First-principles data

GGA-PBEsol predicts that Ta₃MoSiP₃ in Amm2 has a Θ_D (elastic) of 452.6 K.

AK13 predicts that ZrIrSb in F4̄3m has a m_e* of 0.43 m_e.

HSE06+D3(BJ) gives ZrSnPtS6 in Cm a calculated bandgap of 1.8 eV.

PET-OMAD-S (machine-learned potential) gives double perovskite MgLa₂GeO₆ (under 10 GPa pressure) (remark: without LO-TO splitting) a maximum zone-center phonon frequency (no LO-TO splitting) of 752 cm^-1.

GGA-PBEsol predicts that L10 AuCu in P4/mmm (ε_[110] = +2%, uniaxial) has an electronic density of states near the Fermi level (within about 0.2 eV) of 0.302 states/eV per atom, an average Fermi velocity of 9.370 10⁵ m/s, an energy difference ΔE with respect to the unstrained lattice of 1.238 meV/atom and a stress along the uniaxial loading direction (positive for tension) of 1.578 GPa.

GGA-PBEsol gives SrSbPO₆ in P312 (remark: doubtful) a directionally averaged hole effective mass (harmonic mean) of 4.789 m_e.

BLYP gives Ca2Sc2O5 in P4/mmm (remark: without LO-TO splitting) a maximum zone-center phonon frequency (no LO-TO splitting) of 750 cm^-1.

SCAN+rVV10 predicts that AgInSn₂ in P4/mmm (remark: doubtful: it relaxed to a cell whose proportions differ from the given one's by over 8%) has a mean atomic volume of 24 A^3/atom.